First-principles data

t-HfO2 (101) slab in vacuum (P42/nmc, 6 cation layers), orientation given for a 3.6 × 3.6 × 5.2 Å bulk cell, uncapped, neodymium doping in the second cation plane, 2 Nd in place of Hf with 1 oxygen vacancy per 45 Å² cell by one-shot HSE06 on r2SCAN+rVV10 orbitals and geometries (remark: the same calculation in r2SCAN+rVV10 missed its lab check; the doped film is only metastable; includes the doped film's leaving its phase with the dopants in the middle) => segregation energy from the film's middle (negative if favorable) 0.152 eV per Nd